Calculated properties

## LiVF3 in R3c, point defect Ti_V, x_Ti = 25%
WC results
cell spin magnetic moment: 11 Bohr magnetons
maximum atom-resolved spin moment: 2.603 Bohr magnetons

## BiSbSeTe2, point defect Bi_Se (q = 0) in a sheet, periodic cell with 20 atoms
PBE results
remark: doubtful: the moment doesn't fit the electron count, so bands are partly filled on this k-mesh
cell spin magnetic moment: 0.768 Bohr magnetons
maximum atom-resolved spin moment: 0.086 Bohr magnetons

## InGa3As2Sb2 in P3m1, point defect Vac_As (q = 0) (next to 4 Ga), 32-atom simulation cell, +1.6% equibiaxial strain parallel to (0001)
PBE results
remark: doubtful
cell spin magnetic moment: 0.270 Bohr magnetons
maximum atom-resolved spin moment: 0.018 Bohr magnetons

## In3Al2P4As in Cm, Pb substituting for In (site 2 of 3), 1 in 9
PBEsol results
remark: doubtful
cell spin magnetic moment: 0.304 Bohr magnetons
maximum atom-resolved spin moment: 0.032 Bohr magnetons

## InSb in P3m1, O substituting for Sb, 1 in 18
PBE0 results
cell spin magnetic moment: 1 Bohr magnetons
maximum atom-resolved spin moment: 0.038 Bohr magnetons

## In2AsSb in P3m1, point defect Sb_In (q = 0) (next to 1 As and 3 Sb), periodic cell with 36 atoms
HSE03 results
cell spin magnetic moment: 0.004 Bohr magnetons
maximum atom-resolved spin moment: 0.002 Bohr magnetons

## InSe, point defect Ge_In in a sheet, 1 out of 24
PBE results
remark: doubtful
cell spin magnetic moment: 0.500 Bohr magnetons
maximum atom-resolved spin moment: 0.095 Bohr magnetons

## Bi2Te2Se, point defect Bi_Te (q = 0) in a sheet, periodic cell with 35 atoms
TPSS results
cell spin magnetic moment: 0.992 Bohr magnetons
maximum atom-resolved spin moment: 0.145 Bohr magnetons

## Ge5Si9 in P1, point defect Vac_Ge (q = 0) (site 1 of 5), periodic cell with 28 atoms
PBEsol results
remark: doubtful
cell spin magnetic moment: 0.443 Bohr magnetons
maximum atom-resolved spin moment: 0.065 Bohr magnetons

## HfZrO4 in Pc, point defect F_O (site 4 of 4), x_F = 12.5%
PBE results
remark: doubtful: the run may have ended in a false, metastable or unconverged electronic or spin state
cell spin magnetic moment: 0.000 Bohr magnetons
maximum atom-resolved spin moment: 0.000 Bohr magnetons

## In3PSb2 in Cm, point defect Vac_P (q = 0), periodic cell with 30 atoms
PBEsol results
remark: doubtful
cell spin magnetic moment: 0.116 Bohr magnetons
maximum atom-resolved spin moment: 0.011 Bohr magnetons

## K2PtF6 in P-3, point defect Vac_K (q = 0), periodic cell with 27 atoms
PBE results
cell spin magnetic moment: 1 Bohr magnetons
maximum atom-resolved spin moment: 0.173 Bohr magnetons

## MgZn5S4Te2 in P3m1, point defect Vac_Zn (q = 0) (site 4 of 5), periodic cell with 36 atoms
PBEsol results
remark: doubtful: the moment doesn't fit the electron count, so bands are partly filled on this k-mesh
cell spin magnetic moment: 0.612 Bohr magnetons
maximum atom-resolved spin moment: 0.061 Bohr magnetons

## Tl3Al3Se5Te in Cm, Ti substituting for Al (site 3 of 3), 1 in 9
LDA results
cell spin magnetic moment: 1 Bohr magnetons
maximum atom-resolved spin moment: 1.022 Bohr magnetons

## CaF2 in I4/mmm, point defect H_i (q = 0), 24-atom simulation cell, +1.5% equibiaxial strain parallel to (001)
r2SCAN results
cell spin magnetic moment: 1 Bohr magnetons
maximum atom-resolved spin moment: 0.379 Bohr magnetons

## SrCu2O2 in I41/amd, point defect N_O, x_N = 12.5%
RPBE results
cell spin magnetic moment: 0.998 Bohr magnetons
maximum atom-resolved spin moment: 0.349 Bohr magnetons

## Mg4SSeTe2 in Pm, point defect Bi_Se, 1 out of 4
PBE0 results
remark: doubtful
cell spin magnetic moment: 0.000 Bohr magnetons
maximum atom-resolved spin moment: 0.000 Bohr magnetons

## GaAl2N3 in P3m1, point defect Vac_Al (q = 0) (site 1 of 4), periodic cell with 48 atoms
PBEsol results
remark: doubtful: the moment doesn't fit the electron count, so bands are partly filled on this k-mesh
cell spin magnetic moment: 2.652 Bohr magnetons
maximum atom-resolved spin moment: 0.226 Bohr magnetons

## alpha-LiH2N in I-4, point defect Vac_Li (q = 0) (13-fold site), periodic cell with 32 atoms
WC results
cell spin magnetic moment: 1 Bohr magnetons
maximum atom-resolved spin moment: 0.160 Bohr magnetons

## AlNbO4 in Cmmm, point defect Mo_Nb, 1-in-4 doping, with +2% equibiaxial strain parallel to (001), a {001} plane of the underlying tetragonal lattice
r2SCAN results
cell spin magnetic moment: 1 Bohr magnetons
maximum atom-resolved spin moment: 0.703 Bohr magnetons

## β-Ge3N4 in P63/m, neutral N vacancy (site 2 of 2), 28-atom cell
PBE+D3 results
remark: doubtful: the moment doesn't fit the electron count, so bands are partly filled on this k-mesh
cell spin magnetic moment: 0.554 Bohr magnetons
maximum atom-resolved spin moment: 0.121 Bohr magnetons

## InGa3TeSe3 in P3m1, point defect Bi_Te, 1 out of 4
LDA results
remark: doubtful
cell spin magnetic moment: 0.430 Bohr magnetons
maximum atom-resolved spin moment: 0.086 Bohr magnetons

## calcite-type NaNO3, point defect Cd_Na, 1 out of 8
r2SCAN results
cell spin magnetic moment: 0.999 Bohr magnetons
maximum atom-resolved spin moment: 0.079 Bohr magnetons

## Li2ZrWO6 in R3, point defect Li_W (q = 0), periodic cell with 40 atoms
PBE results
cell spin magnetic moment: 5 Bohr magnetons
maximum atom-resolved spin moment: 0.747 Bohr magnetons